DFT results

zinc-blende Si0.5Ge0.5, complex formed by the hydrogen interstitial and the fluorine interstitial, an ordered alloy, charge 0, atom: Si with 1 F at 1.71 Å, 1 H at 1.75 Å and 3 Ge at 2.39 to 2.40 Å, 1.7 Å from the defect by r2SCAN ΔSCF (remark: such values missed their lab check; one k-point can split like atoms by about 0.3 eV; the frozen core may make Si's shifts 10 to 20% too large) => ΔEB(Si 2p) relative to the perfect crystal 0.71 eV, initial-state contribution to the Si 2p core-level shift relative to the perfect crystal 0.50 eV, ΔEB(Si 2p) due to final-state effects (vs. the pristine host) 0.21 eV
model 2 of SiO2 on polar 4H-SiC surfaces, Si atom (bonded to 4 C at 1.83 to 2.01 Å; 0.8 Å into the 4H-SiC from the interface at the Si face (0001) of 4H-SiC) in a stack by r2SCAN ΔSCF on HSE06 geometries (remark: atoms' shifts narrowly missed their lab check; one small model of the interface; the frozen core made Si's shifts 12% too large in test molecules) => core-level shift (CLS) of Si 2p from its mean binding energy at interior sites of the 4H-SiC -0.01 eV